## TiNbO4 (Pnc2), (010) surface, 7.0 Å film
r2SCAN meta-GGA results
density of states within about 0.2 eV of the Fermi energy: 0.240 states/eV per atom
spin polarization around the Fermi energy: 30.64 %
maximum local spin moment: 1.047 μ_B

## TlBiSe2 (R-3m), neutral Tl-on-Se antisite, under +1.2% of biaxial strain in the (0001) plane (on the ordered crystal's own axes), 28-atom cell
DFT (PBE) results
theoretical widest band gap in the vicinity of the Fermi level: 0.312 eV
theoretical E_gap (HOMO-LUMO): 0.000 eV

## rhombohedral InGaS2 (R3m, #160), freestanding sheet, thickness 1 layer
PBE+D3 results
remark: doubtful
electron affinity (EA): 4.5 eV

## orthorhombic SnGeO4 (010) surface (Cmmm, #65), 13.1 Å thick film
PBE+D3(BJ) results
ionisation energy: 7.4 eV

## NiAs-type PdSb (11-20) surface, 6.1 Å thick film
DFT-LDA results
theoretical E_g: 0.0 eV
experiment: bulk PdSb (B8_1, P63/mmc): band gap = 0 eV (a metal, no gap)

## 3R-TaS2
PBE+D3(BJ) results
density of states within about 0.2 eV of the Fermi energy: 0.728 states/eV per atom
average Fermi velocity: 2.789 10⁵ m/s

## tetragonal CaZnBiF (100) surface (P4/nmm, #129), 8.4 Å thick film
DFT-LDA results
remark: doubtful: it includes the strain energy of another functional's geometry
surface formation energy: 0.5 J/m²

## tetragonal BPS4 (I-4, #82), Hg substitutional on B, site fraction 1/5
PBEsol+D3(BJ) results
remark: doubtful: it includes the strain energy of another functional's geometry
substitution energy: 2.4 eV